First-principles data

monoclinic HfO2 (P21/c), interstitial C, net spin 1 μB at charge +1 and 0 μB at charge 0 by HISS (remark: this method missed its lab check) => transition level above valence band (+1/0) 4.35 eV, transition level below conduction band (+1/0) 2.22 eV